{"compound": "LiNbO3-type zinc metastannate", "space_group": "R3c", "system": "temperature: 300, mass of: O, mass: 4.0", "method": "Boltzmann equation in the hybrid HSE06, with O's mass set to 4", "off-diagonal share of the phonon thermal conductivity at room temperature in an HSE06 BTE calculation with the mass of one atomic species changed [%]": 2.43, "four-phonon scattering fraction for heat-carrying phonons at room temperature (BTE, HSE06, one element's mass changed) [%]": 13.8, "median mean free path for heat conduction at room temperature from the phonon Boltzmann equation with HSE06 and a modified mass for one element [nm]": 65.6, "a-axis phonon thermal conductivity κph at room temperature from HSE06 Boltzmann transport with one element's mass artificially changed [W m-1 K-1]": 12.81, "κph,b (300 K, HSE06 BTE, modified mass for one atomic species) [W m-1 K-1]": 12.81, "lattice thermal conductivity along the c axis at room temperature (BTE, HSE06) with the atomic mass of one element altered [W m-1 K-1]": 14.24}
{"compound": "Lu2MgTe4", "space_group": "Fd-3m", "system": "temperature: 300, mass of: Mg, mass: 112.0", "method": "Boltzmann equation in the hybrid HSE06, with Mg's mass set to 112", "off-diagonal share of the phonon thermal conductivity at room temperature in an HSE06 BTE calculation with the mass of one atomic species changed [%]": 4.66, "four-phonon scattering fraction for heat-carrying phonons at room temperature (BTE, HSE06, one element's mass changed) [%]": 10.7, "median mean free path for heat conduction at room temperature from the phonon Boltzmann equation with HSE06 and a modified mass for one element [nm]": 127.7, "a-axis phonon thermal conductivity κph at room temperature from HSE06 Boltzmann transport with one element's mass artificially changed [W m-1 K-1]": 2.81, "κph,b (300 K, HSE06 BTE, modified mass for one atomic species) [W m-1 K-1]": 2.81, "lattice thermal conductivity along the c axis at room temperature (BTE, HSE06) with the atomic mass of one element altered [W m-1 K-1]": 2.81}
{"compound": "tetragonal RbLiSe", "space_group": "P4/nmm", "system": "temperature: 300, mass of: Li, mass: 28.0", "method": "Boltzmann equation in the hybrid HSE06, with Li's mass set to 28", "off-diagonal share of the phonon thermal conductivity at room temperature in an HSE06 BTE calculation with the mass of one atomic species changed [%]": 6.92, "four-phonon scattering fraction for heat-carrying phonons at room temperature (BTE, HSE06, one element's mass changed) [%]": 11.6, "median mean free path for heat conduction at room temperature from the phonon Boltzmann equation with HSE06 and a modified mass for one element [nm]": 8.1, "a-axis phonon thermal conductivity κph at room temperature from HSE06 Boltzmann transport with one element's mass artificially changed [W m-1 K-1]": 1.62, "κph,b (300 K, HSE06 BTE, modified mass for one atomic species) [W m-1 K-1]": 1.62, "lattice thermal conductivity along the c axis at room temperature (BTE, HSE06) with the atomic mass of one element altered [W m-1 K-1]": 0.88}
{"compound": "orthorhombic NaPtGaO₄", "space_group": "Imma", "system": "temperature: 300, mass of: Na, mass: 137.0", "method": "Boltzmann equation in the hybrid HSE06, with Na's mass set to 137", "off-diagonal share of the phonon thermal conductivity at room temperature in an HSE06 BTE calculation with the mass of one atomic species changed [%]": 2.10, "four-phonon scattering fraction for heat-carrying phonons at room temperature (BTE, HSE06, one element's mass changed) [%]": 5.1, "median mean free path for heat conduction at room temperature from the phonon Boltzmann equation with HSE06 and a modified mass for one element [nm]": 79.5, "a-axis phonon thermal conductivity κph at room temperature from HSE06 Boltzmann transport with one element's mass artificially changed [W m-1 K-1]": 11.12, "κph,b (300 K, HSE06 BTE, modified mass for one atomic species) [W m-1 K-1]": 14.74, "lattice thermal conductivity along the c axis at room temperature (BTE, HSE06) with the atomic mass of one element altered [W m-1 K-1]": 11.21}
{"compound": "tetragonal Cu₂ZnO₄", "space_group": "I4₁/amd", "system": "temperature: 300, mass of: Zn, mass: 24.3", "method": "Boltzmann equation in the hybrid HSE06, with Zn's mass set to 24.3", "off-diagonal share of the phonon thermal conductivity at room temperature in an HSE06 BTE calculation with the mass of one atomic species changed [%]": 1.72, "four-phonon scattering fraction for heat-carrying phonons at room temperature (BTE, HSE06, one element's mass changed) [%]": 6.5, "median mean free path for heat conduction at room temperature from the phonon Boltzmann equation with HSE06 and a modified mass for one element [nm]": 75.8, "a-axis phonon thermal conductivity κph at room temperature from HSE06 Boltzmann transport with one element's mass artificially changed [W m-1 K-1]": 49.85, "κph,b (300 K, HSE06 BTE, modified mass for one atomic species) [W m-1 K-1]": 49.85, "lattice thermal conductivity along the c axis at room temperature (BTE, HSE06) with the atomic mass of one element altered [W m-1 K-1]": 8.76}
{"compound": "normal spinel magnesium aluminate", "system": "temperature: 300, mass of: Mg, mass: 65.4", "method": "Boltzmann equation in the hybrid HSE06, with Mg's mass set to 65.4", "off-diagonal share of the phonon thermal conductivity at room temperature in an HSE06 BTE calculation with the mass of one atomic species changed [%]": 3.59, "four-phonon scattering fraction for heat-carrying phonons at room temperature (BTE, HSE06, one element's mass changed) [%]": 2.1, "median mean free path for heat conduction at room temperature from the phonon Boltzmann equation with HSE06 and a modified mass for one element [nm]": 107.8, "a-axis phonon thermal conductivity κph at room temperature from HSE06 Boltzmann transport with one element's mass artificially changed [W m-1 K-1]": 30.97, "κph,b (300 K, HSE06 BTE, modified mass for one atomic species) [W m-1 K-1]": 30.97, "lattice thermal conductivity along the c axis at room temperature (BTE, HSE06) with the atomic mass of one element altered [W m-1 K-1]": 30.97}
{"compound": "monoclinic GePN₃", "space_group": "P2₁", "system": "temperature: 300, mass of: Ge, mass: 118.7", "method": "Boltzmann equation in the hybrid HSE06, with Ge's mass set to 118.7", "off-diagonal share of the phonon thermal conductivity at room temperature in an HSE06 BTE calculation with the mass of one atomic species changed [%]": 0.10, "four-phonon scattering fraction for heat-carrying phonons at room temperature (BTE, HSE06, one element's mass changed) [%]": 3.0, "median mean free path for heat conduction at room temperature from the phonon Boltzmann equation with HSE06 and a modified mass for one element [nm]": 455.1, "a-axis phonon thermal conductivity κph at room temperature from HSE06 Boltzmann transport with one element's mass artificially changed [W m-1 K-1]": 51.17, "κph,b (300 K, HSE06 BTE, modified mass for one atomic species) [W m-1 K-1]": 59.15, "lattice thermal conductivity along the c axis at room temperature (BTE, HSE06) with the atomic mass of one element altered [W m-1 K-1]": 46.00}
{"compound": "double perovskite Ba2MgWO6", "space_group": "Fm-3m", "system": "temperature: 300, mass of: Mg, mass: 65.4", "method": "Boltzmann equation in the hybrid HSE06, with Mg's mass set to 65.4", "off-diagonal share of the phonon thermal conductivity at room temperature in an HSE06 BTE calculation with the mass of one atomic species changed [%]": 4.73, "four-phonon scattering fraction for heat-carrying phonons at room temperature (BTE, HSE06, one element's mass changed) [%]": 7.8, "median mean free path for heat conduction at room temperature from the phonon Boltzmann equation with HSE06 and a modified mass for one element [nm]": 20.4, "a-axis phonon thermal conductivity κph at room temperature from HSE06 Boltzmann transport with one element's mass artificially changed [W m-1 K-1]": 5.88, "κph,b (300 K, HSE06 BTE, modified mass for one atomic species) [W m-1 K-1]": 5.88, "lattice thermal conductivity along the c axis at room temperature (BTE, HSE06) with the atomic mass of one element altered [W m-1 K-1]": 5.88}
{"compound": "orthorhombic Mg₂GaPN₄", "space_group": "Pmn2₁", "system": "temperature: 300, mass of: P, mass: 74.9", "method": "Boltzmann equation in the hybrid HSE06, with P's mass set to 74.9", "off-diagonal share of the phonon thermal conductivity at room temperature in an HSE06 BTE calculation with the mass of one atomic species changed [%]": 0.49, "four-phonon scattering fraction for heat-carrying phonons at room temperature (BTE, HSE06, one element's mass changed) [%]": 1.8, "median mean free path for heat conduction at room temperature from the phonon Boltzmann equation with HSE06 and a modified mass for one element [nm]": 230.4, "a-axis phonon thermal conductivity κph at room temperature from HSE06 Boltzmann transport with one element's mass artificially changed [W m-1 K-1]": 49.97, "κph,b (300 K, HSE06 BTE, modified mass for one atomic species) [W m-1 K-1]": 36.10, "lattice thermal conductivity along the c axis at room temperature (BTE, HSE06) with the atomic mass of one element altered [W m-1 K-1]": 53.85}
{"compound": "GaVO4", "space_group": "Cmcm", "system": "temperature: 300, mass of: Ga, mass: 52.0", "method": "Boltzmann equation in the hybrid HSE06, with Ga's mass set to 52", "off-diagonal share of the phonon thermal conductivity at room temperature in an HSE06 BTE calculation with the mass of one atomic species changed [%]": 3.48, "four-phonon scattering fraction for heat-carrying phonons at room temperature (BTE, HSE06, one element's mass changed) [%]": 4.0, "median mean free path for heat conduction at room temperature from the phonon Boltzmann equation with HSE06 and a modified mass for one element [nm]": 41.0, "a-axis phonon thermal conductivity κph at room temperature from HSE06 Boltzmann transport with one element's mass artificially changed [W m-1 K-1]": 15.04, "κph,b (300 K, HSE06 BTE, modified mass for one atomic species) [W m-1 K-1]": 11.29, "lattice thermal conductivity along the c axis at room temperature (BTE, HSE06) with the atomic mass of one element altered [W m-1 K-1]": 9.73}
{"compound": "orthorhombic La₂SnO₅", "space_group": "Pnma", "system": "temperature: 300, mass of: Sn, mass: 47.9", "method": "Boltzmann equation in the hybrid HSE06, with Sn's mass set to 47.9", "off-diagonal share of the phonon thermal conductivity at room temperature in an HSE06 BTE calculation with the mass of one atomic species changed [%]": 9.64, "four-phonon scattering fraction for heat-carrying phonons at room temperature (BTE, HSE06, one element's mass changed) [%]": 5.1, "median mean free path for heat conduction at room temperature from the phonon Boltzmann equation with HSE06 and a modified mass for one element [nm]": 62.4, "a-axis phonon thermal conductivity κph at room temperature from HSE06 Boltzmann transport with one element's mass artificially changed [W m-1 K-1]": 3.53, "κph,b (300 K, HSE06 BTE, modified mass for one atomic species) [W m-1 K-1]": 7.32, "lattice thermal conductivity along the c axis at room temperature (BTE, HSE06) with the atomic mass of one element altered [W m-1 K-1]": 3.57}
{"compound": "MgZnS2", "space_group": "Pna21", "system": "temperature: 300, grain: 20, mass of: Zn, mass: 24.3", "method": "Boltzmann equation in the hybrid HSE06, with Zn's mass set to 24.3", "off-diagonal share of the phonon thermal conductivity at room temperature in an HSE06 BTE calculation with the mass of one atomic species changed [%]": 1.38, "four-phonon scattering fraction for heat-carrying phonons at room temperature (BTE, HSE06, one element's mass changed) [%]": 13.8, "median mean free path for heat conduction at room temperature from the phonon Boltzmann equation with HSE06 and a modified mass for one element [nm]": 95.0, "a-axis phonon thermal conductivity κph at room temperature from HSE06 Boltzmann transport with one element's mass artificially changed [W m-1 K-1]": 27.21, "κph,b (300 K, HSE06 BTE, modified mass for one atomic species) [W m-1 K-1]": 26.93, "lattice thermal conductivity along the c axis at room temperature (BTE, HSE06) with the atomic mass of one element altered [W m-1 K-1]": 25.90}